First-principles data

Compound & Symmetry & Functional & Result \\
\hline
PtCd$_{5}$ & P$\bar{6}$2m & HSE06 & theoretical band-gap energy 0.00 eV \\
Sn$_{2}$TiSe$_{6}$ & C2/m & rVV10 & density of states N(E) averaged over approximately E$_{F}$ ± 0.2 eV 0.365 states/eV per atom \\
In$_{4}$NAs$_{3}$ & Pmm2 & PBEsol & volume 24.4 Å³ per atom \\
GdZn$_{2}$Al$_{2}$ & I4/mmm & HSE06 & C$_{13}$ 62.32 GPa; C$_{33}$ 124.4 GPa; C$_{44}$ 62.45 GPa; highest spin magnetic moment among all atomic sites 7.159 μB; Voigt-Reuss-Hill Poisson ratio ν$_{VRH}$ 0.233; longitudinal sound velocity v$_{l}$ (polycrystalline) 5.021 km/s \\